Computed values

Within PBEsol ΔSCF on r2SCAN+rVV10 geometries, a surface W atom (bonded to H and 10 W, and to S of the adsorbate; 0.1 Å above the adsorbate-free surface's top heavy atom) beside reacted PhSH (split into C6H5S (on W) and H (on W)) on bare W(110) slab (coverage = 0.88/nm2) (remark: its lab check passed, but had no case like this; other products may be lower) is found to have a W 4f7/2 core-electron binding energy (CEBE) from EF on a scale anchored to one measured line of 31.32 eV and a binding energy offset of the tungsten 4f7/2 photoemission peak from the substrate's own peak of -0.07 eV.